CuAgGeS2Te in P1
functional: PBE0-1/3+SOC
E_mix (ref. Ag2GeS2Te and Cu2GeS2Te, both Imm2): -0.812 meV atom⁻¹